First-principles data

When CuCa₂LiH₆ [Fm3̄m, cubic] is calculated with r2SCAN, the electric field gradient V_zz at Li is 0.00 ×10²¹ V/m², the electric field gradient V_zz at Ca is 0.00 ×10²¹ V/m², the electric field gradient V_zz at Cu is 0.00 ×10²¹ V/m², the electric field gradient V_zz at H is 0.37 ×10²¹ V/m², the H-site field-gradient asymmetry parameter is 0.00 and the H NQCC (absolute value) is 0.025 MHz.